First-principles data

1. intermetallic LaPd (space group Cmcm), r2SCAN structure, axes a < c < b: GGA-PBEsol mean Fermi velocity v_F 5.58 ×10⁵ m/s
2. intermetallic Ca2In (space group Pnma), r2SCAN structure, axes b < a < c: r²SCAN mean Fermi velocity v_F 3.06 ×10⁵ m/s